First-principles data

At the DFT (r2SCAN) level, Fe4Mn (No. 87) shows a spectral reflectance R(λ) at 450 nm of 46 %, a spectral reflectance R(λ) at 550 nm of 50 %, a spectral reflectance R(λ) at 633 nm of 51 % and a spectral reflectance R(λ) at 650 nm of 52 %.
According to DFT (r2SCAN), MnTe2Zr6 (No. 189) has a plasma frequency of 2.47 eV, an RMS Fermi velocity of 2.98 ×10⁵ m/s, a ρλ of 26.1 ×10⁻¹⁶ Ω m², a lowest Drude plasma frequency of 1.57 eV, a largest principal plasma frequency of 3.65 eV and a best-axis ρλ of 12.6 ×10⁻¹⁶ Ω m².